NiAl(110) with 1.1 Cl per nm² on its terrace, etch step *AlCl + *Cl → AlCl2(g) (the Al is an adatom, and takes Cl from the terrace), 0.92 nm² cell by rev-vdW-DF2//r2SCAN+rVV10 (remark: not checked against measurements; a higher saddle may lie on the way; the open-shell product is less sure) → overall barrier including desorption (largest rise from any state to a later one) 2.93 eV
SiFCH$_3$* dissociation into CH$_3$* and SiF* on W(110) by rev-vdW-DF2 (remark: not checked against measurements) → energy of reaction with all species adsorbed separately -0.80 eV
rutile-type TiO$_2$, (110) film strained 50% of the way to the lattice of RhO2, space group Ima2 by r2SCAN+rVV10 (remark: not checked against measurements) → O character of the VBM 0.99, fractional contribution of titanium to the conduction band edge 0.97
gaseous IrH2F⁻, doublet, anion of: fluorodihydridoiridium by ωB97X-D3(BJ) → ZPVE 0.385 eV
O vacancy at the 180° domain boundary on the (010) plane in polar Pca2₁ HfO$_2$, with the tetragonal pattern kept and the polar layers in register, charge 0, defect at (0.25, 0.25, 0.25) of the non-polar parent's cell, 4-fold O site, one defect per 53 Å² of wall, wall moving with oxygen staying in its cation tetrahedron by PBEsol on r2SCAN+rVV10 geometries (remark: not checked against measurements) → migration barrier for the domain-wall step through the defect, easier direction 0.215 eV, ΔE‡ of the domain-wall step through the defect, harder direction 0.290 eV, overall DW propagation barrier across the defect site (easier direction) 0.305 eV, maximum cumulative energy rise as the domain wall passes the defect, harder direction 0.306 eV, DW migration barrier, defect-free, same wall area 0.234 eV
amorphous TiO$_2$ with 4.1×10¹⁴ OH/cm², reaction C3H9Si* + H2O → C3H10OSi + H* at a full inhibitor layer of (dimethylamino)trimethylsilane (bound by SiMe3(NMe2) + H* → SiC3H9* + C2H7N; 3.4 per nm²), 1.46 nm² cell, gas at 10 Pa by transition-state theory on rev-vdW-DF2//r2SCAN+rVV10 (remark: r2SCAN+rVV10 missed its lab check on layers' densities and losses; one patch of a glass that a learned potential made; with estimated vibrations) → common logarithm of the net per-site reaction rate in s⁻¹ at 150 °C, competition from other reactions ignored -9.1, common logarithm of the net per-site reaction rate in s⁻¹ at 250 °C, competition from other reactions ignored -7.2, common logarithm of the net per-site reaction rate in s⁻¹ at 350 °C, competition from other reactions ignored -5.9, common logarithm of the net per-site reaction rate in s⁻¹ at 450 °C, competition from other reactions ignored -5.0
initially bare NiO(100), after replacing 2.9 O per nm² by 2 Cl each, 1.38 nm² cell by r2SCAN+rVV10 (remark: a rebuilt layer, which a real surface needn't reach) → mean Bader charge on the unmodified surface, lifted Ni bonded to 4 added Cl 1.24 e, average Bader charge after modification on lifted surface Ni bonded to 4 added Cl 1.10 e, average length of the intact Ni–O back bonds before surface modification (lifted surface Ni bonded to 4 added Cl) 2.072 Å, average length of the intact Ni–O back bonds after surface modification (lifted surface Ni bonded to 4 added Cl) 1.942 Å
hydroxylated monoclinic ZrO2(-111), with 4.5 bridging OH per nm², C atom (bonded to H and 2 C; one of 3 alike) of intact adsorbed pyridine, coverage 0.75 per nm² by HSE06 ΔSCF on r2SCAN+rVV10 geometries (remark: its lab check passed, but had no case like this) → BE(C 1s) relative to E$_{vac}$ of the surface prior to adsorption (single-line experimental calibration) 290.42 eV
hcp Mg in P6$_3$/mmc, No. 194 by r2SCAN meta-GGA → a-axis length 3.180 Å, unit-cell edge length c 5.156 Å; vs expt.: a = 3.209 Å (hcp, polycrystal, minor phase in as-cast Mg-Ni-Cu(-Y) alloy, XRD Rietveld refinement)
atomic Cl adsorbate on a free-standing single layer of WS$_2$, coverage 0.72 per nm² by ωB97M-V//r2SCAN+rVV10 (remark: not checked against measurements) → adsorption energy E$_{ads}$ (negative = exothermic) -0.44 eV, E$_{ads}$ (vs. ½ Cl$_2$) 0.81 eV
gaseous TiCpH2, name: (cyclopentadienyl)dihydridotitanium by ωB97M-V without VV10//ωB97X-D3(BJ) → total dipole moment 2.03 D
BaF⁺ → Ba⁺ + F in the gas phase by ωB97M-V//ωB97X-D3(BJ) (remark: not checked against measurements) → ΔE$_{diss}$(0 K) 6.47 eV
gas-phase dissociation InH(OtBu)⁺ → InH⁺ + OtBu by ωB97M-V//ωB97X-D3(BJ) (remark: not checked against measurements) → ΔE$_{diss}$(0 K) 3.27 eV
Ir_2/F-TiN(111) (full F layer on the next N sites), lowest form found, including any reaction with the surface by r2SCAN+rVV10 (remark: it reacts with the surface, and a lower structure may well be missing; an idealized termination) → min. d(Ir–Ir), intracluster 2.58 Å, shortest bond length to surface F 1.92 Å, overall charge state of the cluster from Bader charge analysis -0.88 e, cluster net spin magnetic moment from Hirshfeld analysis 0.0 μ_B, cluster–support adhesion energy, E$_{adh}$ (gas-phase cluster fixed in the adsorbed geometry as reference, positive for binding) 6.63 eV
Cr adatom on free-standing graphene with a 21.8° tilt grain boundary of pentagon-heptagon pairs by HSE06+rVV10 on r2SCAN+rVV10 geometries (remark: the same calculation in r2SCAN+rVV10 missed its lab check) → binding energy at the most stable site, relative to the free atom (positive = bound) 0.71 eV, penetration transition-state energy vs. free atom 5.64 eV, energy at the most stable site relative to an adatom on the pristine sheet -0.46 eV, energy relative to an adatom on the pristine sheet at the transition state for passing through 5.90 eV
(0001)-oriented α-Al$_2$O$_3$ with a hydroxylated surface, 15.3 bridge-bonded OH per nm², reaction O-H* + (O)2MoF4* → (O)3MoF3* + HF (later ligand exchange; following O-H* + MoF6 → O-MoF5* + HF and then O-H* + O-MoF5* → (O)2MoF4* + HF; the grafted Mo is bonded to two O and one OH of the surface), 1.37 nm² cell by rev-vdW-DF2//r2SCAN+rVV10 (remark: r2SCAN+rVV10 missed its lab check on barriers) → activation energy 0.67 eV, reverse barrier from the adsorbed products 0.43 eV, overall energy barrier including desorption (largest rise from any state to a later one) 0.86 eV
12-cation-layer free-standing (11$\bar{2}$0) slab of hexagonal wurtzite AlN (P63mc), bare by r2SCAN+rVV10 (remark: not checked against measurements) → mean d(M–N_3c) at the surface 1.81 Å, mean Bader charge q$_B$ of μ_3-N at the surface -2.34 e
gas-phase reaction Al(CH3)3 → Al(CH3)2 + CH3 by rev-vdW-DF2//PBE0-D3(BJ) (remark: not checked against measurements) → enthalpy of reaction at 298 K 328.7 kJ mol⁻¹
clean (0001) facet of Ru, dichlorobis(cyclopentadienyl)hafnium adsorbed on a full inhibitor layer of acetic acid (bound by AcOH → C2H3O2* + ½ H2; 7.6 per nm²), less one molecule per cell,, 1.57 nm² cell, gas at 10 Pa by transition-state theory on r2SCAN+rVV10 (remark: not checked against measurements; with estimated vibrations) → log10 θ$_{eq}$ of the intact molecule at 250 °C, neglecting reactions -9.9
single O_Si defect 4.4 Å beneath the Si-terminated t-MoSi$_2$(112) surface, O relaxes off the site by rev-vdW-DF2 → vertical offset of O above the highest atoms of the clean substrate -2.68 Å, deviation of the oxygen atom from the regular lattice position 1.67 Å, r(O–nearest Si) 1.70 Å, O Bader charge -1.39 e, maximum displacement of the host atoms 0.59 Å
the gas-phase dissociative ionization e⁻ + Si5H12 → Si(SiH3)3⁺ + SiH3 + 2 e⁻ by r2SCAN-D4//ωB97X-D3(BJ) (remark: not checked against measurements) → thermodynamic threshold (T = 0 K) 10.30 eV
the gas-phase dissociative electron attachment e⁻ + MoHF5 → MoF5 + H⁻ by r2SCAN-D4//ωB97X-D3(BJ) (remark: not checked against measurements) → thermodynamic threshold (T = 0 K) 0.71 eV
CH$_3$CH(CH$_3$)CH$_3$* dissociation to CH$_3$C(CH$_3$)CH$_3$* and H* on the Mo/N termination of β-Mo$_2$N(001) by RPBE//rev-vdW-DF2 (remark: the reactant is unbound in this method, so this means little) → forward activation barrier from the adsorbed reactant 1.21 eV
zinc oxide ZnO, Vac$_\text{Zn}$–S$_\text{O}$ pair, charge -2, atom: S with 3 Zn at 2.24 to 2.25 Å, part of the defect by HSE06 ΔSCF on r2SCAN geometries (remark: such values missed their lab check, which had only other elements) → S 2p core-level binding energy shift relative to substitutional S on the O site in charge state 0 -1.34 eV